Calculated properties

r2SCAN on r2SCAN+rVV10 geometries run on hydroxylated monoclinic ZrO2(-111) surface (4.5 bridging OH/nm²), surface Zr atom (bonded to 6 O, and to Br of the adsorbate; 1.7 Å below the adsorbate-free surface's top heavy atom) beside reacted HBr (split into Br (on Zr) and H (on O)), adsorption density 0.75 nm⁻² (remark: other products may be lower) finished: ground-state QTAIM charge of Zr = 2.61 e, Bader charge of Zr with the core hole (hole charge included) = 2.62 e